Simulation summary

LAK on r2SCAN geometries run on amorphous InGaZnO4 of low density (5.53 g/cm³), Zn atom (bonded to 4 O; 3.54 Å from the defect) at interstitial H (charge +1; as a hydroxyl; nearest metals Zn at 2.6 Å, In at 2.7 Å, In at 2.8 Å, Ga at 3.2 Å and Ga at 3.2 Å) (remark: such values missed their lab check; a learned potential made the glass; includes a lasting rearrangement of the glass) finished: ⁶⁷Zn NQCC (C_Q) = 21.3 MHz
r2SCAN run on alpha-quartz silicon dioxide (P3221), germanium incorporated on the silicon sublattice (GeSi), ground-state configuration in each charge state (remark: not checked against measurements) finished: lowest principal value of the force dipole tensor at defect charge q = 0 (positive when it dilates the crystal) = -0.2 eV, intermediate eigenvalue of the elastic dipole tensor in charge state 0 (positive for lattice expansion) = 0.3 eV, maximum eigenvalue of the elastic dipole tensor Pij for q = 0 (positive = expansive) = 1.5 eV